Calculated properties

monoclinic La4Pd2Sn5 (space group C2/m, No. 12) by r²SCAN → bulk elastic modulus 68 GPa
orthorhombic Pb2CoNpO8 (space group Cmmm, No. 65) by r²SCAN shifted to the HSE06 gap → theoretical blueshift of the absorption onset from the bandgap 0.02 eV, direct optical absorption onset E_onset at 10 μm⁻¹ 2.23 eV, 589 nm absorption coefficient due to k-conserving transitions 3.2 per μm, ideal PCE at 0.5 μm absorber thickness (direct transitions only) 24.0 %
monoclinic Ba3Zn2Ga2 (space group C2/m, No. 12) by r²SCAN → mean atomic volume 32 Å3/atom
monoclinic NiRh5In6 (space group P2/m, No. 10) by r²SCAN → Re(ε) at 633 nm -1.1, imaginary part of the relative permittivity at 633 nm 14
monoclinic Nb12WO33 by r²SCAN → mean Nb Bader volume 9.4 Å³, mean W Bader volume 10.8 Å³, mean O Bader volume 15.1 Å³
cubic YCu2Al (space group Fm-3m, No. 225) by r²SCAN → ΔHf -0.4 eV per atom
tetragonal Nb5Ir4Pt (space group P4/mmm, No. 123) by r²SCAN → shear modulus of elasticity 111 GPa, elastic modulus 294 GPa, Poisson's ratio (μ) 0.32, crystallographic density Dx 14.9 g/cm³, bulk modulus under hydrostatic loading 268 GPa, universal anisotropy index A^U 0.99
monoclinic Cu2Au6Zn (space group C2/m, No. 12) by r²SCAN → mean Bader effective charge QB of Cu 0.38 e, mean Bader effective charge QB of Au -0.24 e, mean Bader effective charge QB of Zn 0.66 e
rhombohedral Sc6ReO12 (space group R-3, No. 148) by r²SCAN → elastic tensor component C15 18.1 GPa
monoclinic CsMgVCl6 (space group C2, No. 5) by HSE → magnitude of the largest V magnetic moment within atomic spheres 1.75 Bohr magnetons
RuCuGa2 (space group P4/mmm) by r²SCAN → ħω_p 5.30 eV, RMS Fermi velocity 7.04 ×10⁵ m/s, bulk resistivity × electron mean free path 12.8 ×10⁻¹⁶ Ω m², min. plasma freq. 4.55 eV, largest principal value of ωp 5.64 eV, resistivity–mean free path product along the best axis 11.6 ×10⁻¹⁶ Ω m²
monoclinic IrO2F (space group Cc, No. 9) by r²SCAN → ħω_p 0.72 eV, RMS Fermi velocity 1.58 ×10⁵ m/s, bulk resistivity × electron mean free path 168 ×10⁻¹⁶ Ω m², min. plasma freq. 0.40 eV, largest principal value of ωp 1.11 eV, resistivity–mean free path product along the best axis 76.8 ×10⁻¹⁶ Ω m²
NiPd6Zn2 (space group Fmmm) by r²SCAN → shortest Pd–Zn bond length 2.57 angstrom, shortest Ni–Pd bond length 2.59 angstrom
tetragonal Sc6RuCu (space group I4/mmm, No. 139) by r²SCAN → ΔHf -0.2 eV per atom
LaPd2SbAs (space group P4/nmm) by r²SCAN → theoretical band-gap energy (incl. SOC) 0.00 eV
hexagonal DyAgPb (space group P6_3mc, No. 186) by r²SCAN → mean atomic volume 25 Å3/atom
orthorhombic Ti2VSb (space group Ama2, No. 40) by r²SCAN → mean atomic volume 17 Å3/atom
cubic PtIn7GeO8 (space group F-43m, No. 216) by r²SCAN → optical reflectivity R at 450 nm 27 %, optical reflectivity R at 550 nm 28 %, optical reflectivity R at 633 nm 32 %, optical reflectivity R at 650 nm 31 %
monoclinic PbAs2O4 (space group P2_1/c, No. 14) by r²SCAN → ΔHf -1.3 eV per atom
monoclinic Rb3Ca(AsO4)2 (space group C2/m, No. 12) by r²SCAN → effective hole mass along a direction 2° from the a axis 3.1 m₀, effective mass of holes in the b direction 3.8 m₀, hole effective mass at 2 degrees from the direction perpendicular to the ab plane 14 m₀
triclinic C2H8N4O4Se (space group P-1, No. 2) by r²SCAN+rVV10 → elastic tensor component C45 4.7 GPa, elastic tensor component C46 -2.4 GPa, elastic tensor component C56 -5.4 GPa
tetragonal YPaN2Se (space group I4mm, No. 107) by r²SCAN → ΔHf -2.0 eV per atom
monoclinic Ba2BiNbO6 (space group C2/m, No. 12) by r²SCAN → shortest Nb–O bond length 2.00 angstrom, shortest Bi–O bond length 2.34 angstrom, shortest Ba–O bond length 2.70 angstrom
orthorhombic Sc3AsP2 (space group Pnma, No. 62) by r²SCAN → ΔHf -1.7 eV per atom